{"compound": "GaZr2NbO8", "space_group": "I-42m", "method": "DD-r²SCANH with spin-orbit coupling", "DD-r²SCANH direct–fundamental gap difference E_g,dir − E_g [eV]": 0.16}